## Ir10Au22Be15 in I4/mmm
r2SCAN results
magnetic moment: 0.0 μ_B/atom

## Hg2Ta2O7 in Fd-3m
r2SCANh results
magnetic moment: 0.0 μ_B/atom

## Sr2La2As3 in R-3m
r2SCAN+rVV10 results
magnetic moment: 0.0 μ_B/atom

## Na2CoCuAl4Si2 in I4/mmm
r2SCAN results
remark: the magnetic order is undecided
magnetic moment: 0.0 μ_B/atom

## CaPbMgWO6 in Pc
r2SCAN+rVV10 results
magnetic moment: 0.0 μ_B/atom

## Sr3ONF in Imm2
HSE06 results
magnetic moment: 0.0 μ_B/atom

## beta-magnesium molybdate in C2/m
r2SCAN results
magnetic moment: 0.0 μ_B/atom

## Ca3Pd3(BO3)4 in I-43d
r2SCAN+rVV10 results
magnetic moment: 0.0 μ_B/atom

## Zr5Al13Ge2 in C2/m
r2SCAN results
magnetic moment: 0.0 μ_B/atom

## LaLuO3 (lanthanum lutetium oxide) in R-3
HSE06 results
magnetic moment: 0.0 μ_B/atom

## Zr24RuW7N48 in Cm
r2SCAN results
magnetic moment: 0.0 μ_B/atom

## RbCuZrTeSe2 in Cmcm
r2SCAN+rVV10 results
magnetic moment: 0.0 μ_B/atom

## Nb5Se8 in P63/mmc
r2SCAN+rVV10 results
magnetic moment: 0.1 μ_B/atom

## NaSb(PO4)2 in C2/m
r2SCAN results
magnetic moment: 0.0 μ_B/atom

## ScPdSn in F-43m
PBEsol results
magnetic moment: 0.0 μ_B/atom

## La12BiMg6Pt4IrO36 in P-1
HSEsol results
magnetic moment: 0.0 μ_B/atom